DFT results

At the harmonic transition-state theory on optB88-vdW//rev-vdW-DF2 level, the reaction Ru(acac)2(CO)2* → Ru(CH3C(O)CC(CH3)O)(acac)(CO)2* + H* on Al-terminated RuAl(100) (acac: acetylacetonate) (remark: the same calculation in rev-vdW-DF2 missed its lab check on barriers; a bond is so stretched that an adsorbate may be little more than its pieces) shows a base-10 logarithm of the per-site reverse rate constant in s⁻¹ at 300 °C and unit coverages of -5.5.